DFT-r2SCAN run on a-InGaZnO4 (low density, 5.53 g/cc), In atom (bonded to 6 O; to 5 O without the defect; 3.98 Å from the defect) at an O vacancy holding one H (charge -1; as H on metal; the missing O was bonded to 1 In and 2 Zn; nearest metals Zn at 1.2 Å, In at 1.9 Å, Zn at 2.1 Å, Ga at 3.1 Å and Zn at 3.7 Å) (remark: such values missed their lab check, which had only other elements; a learned potential made the glass; metals trap two of the electrons, and in HSE06 such forms are almost never as stable as charge +1; includes a lasting rearrangement of the glass) finished: quadrupole coupling C_Q of ¹¹⁵In = 218 MHz, field-gradient asymmetry η = 0.65
LAK on r2SCAN geometries run on amorphous In-Ga-Zn oxide (In:Ga:Zn = 2:1:1), In atom (bonded to 5 O; 3.04 Å from the defect) at an O vacancy holding one H (charge -1; as H on metal; the missing O was bonded to 1 In and 2 Ga; nearest metals Ga at 1.8 Å, In at 2.1 Å, Ga at 2.7 Å, In at 3.2 Å and Zn at 3.3 Å) (remark: such values missed their lab check, which had only other elements; a learned potential made the glass; it may ionize in a larger cell; metals trap two of the electrons, and in HSE06 such forms are almost never as stable as charge +1; includes a lasting rearrangement of the glass) finished: quadrupole coupling C_Q of ¹¹⁵In = 228 MHz
DFT-r2SCAN run on indium gallium oxide (amorphous, 1 In per 2 Ga), In atom (bonded to 5 O; 3.14 Å from the defect) at an O vacancy holding two H (charge +2; as one H on metal and a hydroxyl; the missing O was bonded to 1 In and 2 Ga; nearest metals Ga at 1.8 Å, In at 2.1 Å, Ga at 2.2 Å, In at 3.3 Å and Ga at 3.6 Å) (remark: such values missed their lab check, which had only other elements; a learned potential made the glass; the structure isn't a minimum in HSE06) finished: quadrupole coupling C_Q of ¹¹⁵In = -213 MHz, field-gradient asymmetry η = 0.06
DFT-r2SCAN run on indium zinc oxide (amorphous, 1 In per 2 Zn), In atom (bonded to 5 O; 3.73 Å from the defect) at an O vacancy (charge +2; the missing O was bonded to 1 In and 3 Zn; nearest metals Zn at 2.0 Å, Zn at 2.2 Å, In at 2.4 Å, Zn at 2.7 Å and Zn at 3.3 Å) (remark: such values missed their lab check, which had only other elements; a learned potential made the glass; includes a lasting rearrangement of the glass) finished: quadrupole coupling C_Q of ¹¹⁵In = -218 MHz, field-gradient asymmetry η = 0.45
DFT-r2SCAN run on indium zinc oxide (amorphous, 1 In per 3 Zn), In atom (bonded to 4 O and 1 H; to 5 O without the defect; 1.90 Å from the defect) at an O vacancy holding one H (charge +1; as H on metal; the missing O was bonded to 1 In and 3 Zn; nearest metals In at 1.9 Å, Zn at 2.0 Å, Zn at 2.0 Å, Zn at 2.3 Å and Zn at 3.4 Å) (remark: such values missed their lab check, which had only other elements; a learned potential made the glass; includes a lasting rearrangement of the glass) finished: quadrupole coupling C_Q of ¹¹⁵In = 69 MHz, field-gradient asymmetry η = 0.88
DFT-r2SCAN run on amorphous In-Ga-Zn-O (In:Ga:Zn = 4:2:3), In atom (bonded to 6 O; 2.70 Å from the defect) at interstitial H (charge +1; as a hydroxyl; nearest metals Zn at 2.4 Å, In at 2.4 Å, In at 2.7 Å, In at 2.8 Å and In at 3.0 Å) (remark: such values missed their lab check, which had only other elements; a learned potential made the glass; the sign means little, as η is near 1) finished: quadrupole coupling C_Q of ¹¹⁵In = -197 MHz, field-gradient asymmetry η = 0.95
r2SCAN with semicore states run on amorphous In-Ga-Zn-O (In:Ga:Zn = 2:1:2), In atom (bonded to 6 O at 2.14 to 2.27 Å), defect-free, quenched sample 4 (remark: such values missed their lab check, which had only other elements; a learned potential made the glass) finished: quadrupole coupling C_Q of ¹¹⁵In = 129 MHz
DFT-r2SCAN run on amorphous In-Ga-Zn-O (In:Ga:Zn = 3:1:1), In atom (bonded to 6 O; 3.74 Å from the defect) at an O vacancy holding one H (charge -1; as H on metal; the missing O was bonded to 3 In; nearest metals In at 1.8 Å, In at 1.9 Å, In at 2.1 Å, Ga at 3.5 Å and In at 3.7 Å) (remark: such values missed their lab check, which had only other elements; a learned potential made the glass; it may ionize in a larger cell; metals trap two of the electrons, and in HSE06 such forms are almost never as stable as charge +1) finished: quadrupole coupling C_Q of ¹¹⁵In = -125 MHz, field-gradient asymmetry η = 0.41
r2SCAN with semicore states run on amorphous In-Ga-Zn-O (In:Ga:Zn = 10:1:1), In atom (bonded to 5 O at 2.03 to 2.19 Å), defect-free, quenched sample 2 (remark: such values missed their lab check, which had only other elements; a learned potential made the glass) finished: quadrupole coupling C_Q of ¹¹⁵In = 409 MHz
LAK on r2SCAN geometries run on amorphous In-Ga oxide (In:Ga = 3:1), In atom (bonded to 6 O; 2.78 Å from the defect) at an O vacancy holding two H (charge +2; as one H on metal and a hydroxyl; the missing O was bonded to 2 In and 2 Ga; nearest metals Ga at 2.0 Å, In at 2.2 Å, Ga at 2.2 Å, In at 2.7 Å and Ga at 3.4 Å) (remark: such values missed their lab check, which had only other elements; a learned potential made the glass) finished: quadrupole coupling C_Q of ¹¹⁵In = 237 MHz
LAK on r2SCAN geometries run on amorphous In2O3, In atom (bonded to 6 O at 2.07 to 2.37 Å), defect-free, quenched sample 2 (remark: such values missed their lab check, which had only other elements; a learned potential made the glass) finished: quadrupole coupling C_Q of ¹¹⁵In = 122 MHz
HSE06 on r2SCAN geometries run on amorphous In-Ga-Zn-O (In:Ga:Zn = 4:1:1), In atom (bonded to 5 O; to 6 O without the defect; 1.94 Å from the defect) at an O vacancy (charge 0; the missing O was bonded to 3 In and 1 Zn; nearest metals In at 1.9 Å, In at 2.0 Å, In at 2.4 Å, Zn at 2.7 Å and Ga at 3.6 Å) (remark: such values missed their lab check, which had only other elements; a learned potential made the glass; it may ionize in a larger cell) finished: quadrupole coupling C_Q of ¹¹⁵In = -156 MHz